Calculated properties

LaRu2GeSi in No. 107 by HSE06 -> electronic density of states near the Fermi level (within about 0.2 eV) 0.321 states/eV per atom
Mg3ZrPt2 in No. 26, (110) facet, 3.7 Å thin film by PBEsol -> electronic density of states near the Fermi level (within about 0.2 eV) 0.562 states/eV per atom
PtInF6 in No. 12 by rVV10 (remark: doubtful: the average over energy may be far from the value at the Fermi level itself, and can even change the other way) -> electronic density of states near the Fermi level (within about 0.2 eV) 0.592 states/eV per atom
L12 ScRh3, (111) facet, 9.0 Å thin film by rVV10 -> electronic density of states near the Fermi level (within about 0.2 eV) 0.969 states/eV per atom
ZrReSe4 in No. 12, sheet, 2-layer stack by HSE06 (remark: doubtful: the cells may differ in a second way, such as a distortion that only some of them made, so their differences needn't come from the stated change) -> electronic density of states near the Fermi level (within about 0.2 eV) 0.178 states/eV per atom
ScHfAg4 in P4/mmm, (101) surface, 13.0 Å film by r²SCAN+SOC -> electronic density of states near the Fermi level (within about 0.2 eV) 0.748 states/eV per atom
CoSe2 in No. 12, (100) facet, 8.8 Å thin film by r2SCAN -> electronic density of states near the Fermi level (within about 0.2 eV) 0.595 states/eV per atom
LaRuSn3 in No. 107, (100) facet, 9.5 Å thin film by r2SCAN (remark: doubtful) -> electronic density of states near the Fermi level (within about 0.2 eV) 0.578 states/eV per atom
Mo2Ru3Ni in No. 187, (11-20) facet, 8.2 Å thin film by HSE06 -> electronic density of states near the Fermi level (within about 0.2 eV) 0.517 states/eV per atom, spin polarisation near the Fermi level -0.71 %, largest on-site spin moment 1.114 μ_B
Pd2ZnIn2, (100) film, thickness ≈ 10 Å, indices referred to the ordered cell, Sn substituted for the outermost In by HSE06 -> electronic density of states near the Fermi level (within about 0.2 eV) 0.258 states/eV per atom
Ag3Cu in P4/nmm, (100) surface, 8.5 Å film by PBEsol -> electronic density of states near the Fermi level (within about 0.2 eV) 0.367 states/eV per atom
TiTa2Mo3 in No. 123, (110) facet, 6.7 Å thin film by r2SCAN -> electronic density of states near the Fermi level (within about 0.2 eV) 0.989 states/eV per atom
BaMgAu in P-62m by HSE06 -> electronic density of states near the Fermi level (within about 0.2 eV) 0.665 states/eV per atom
Co7Cu in No. 44, (100) facet, 3.7 Å thin film by LDA -> electronic density of states near the Fermi level (within about 0.2 eV) 1.493 states/eV per atom, largest on-site spin moment 1.921 μ_B
TaPd3 in Pmmn by PBEsol -> electronic density of states near the Fermi level (within about 0.2 eV) 0.521 states/eV per atom
SrMg2SnSi in No. 107, (100) facet, 9.2 Å thin film by LDA -> electronic density of states near the Fermi level (within about 0.2 eV) 0.344 states/eV per atom
TiPt, (110) film, ca. 8 Å thick, outermost platinum exchanged for palladium by HISS -> electronic density of states near the Fermi level (within about 0.2 eV) 0.526 states/eV per atom
Sc8Ta in No. 139 by PBEsol -> electronic density of states near the Fermi level (within about 0.2 eV) 1.450 states/eV per atom, Hill shear modulus 28.24 GPa, polycrystalline Young's modulus (Hill) 73.66 GPa, elastic constant C11 109.3 GPa, elastic constant C12 25.32 GPa, elastic constant C13 53.02 GPa
LaZrCu in No. 63 by BLYP -> electronic density of states near the Fermi level (within about 0.2 eV) 1.015 states/eV per atom
HfTaCN in No. 166, (11-20) facet, 6.3 Å thin film by HISS -> electronic density of states near the Fermi level (within about 0.2 eV) 0.338 states/eV per atom
YFe2GeP in No. 107 by LDA -> electronic density of states near the Fermi level (within about 0.2 eV) 0.564 states/eV per atom
InGa3AsSb3 in No. 160 by PBEsol -> electronic density of states near the Fermi level (within about 0.2 eV) 0.062 states/eV per atom, Hill shear modulus 27.07 GPa, polycrystalline Young's modulus (Hill) 69.06 GPa, elastic constant C11 88.91 GPa, elastic constant C12 33.98 GPa, elastic constant C13 27.90 GPa
Ga2NAs in R3m by PBEsol -> electronic density of states near the Fermi level (within about 0.2 eV) 0.131 states/eV per atom
ordered Sb2Se1.5Te1.5 in No. 71, (010) facet, 12.1 Å thin film by HSE06 -> electronic density of states near the Fermi level (within about 0.2 eV) 0.398 states/eV per atom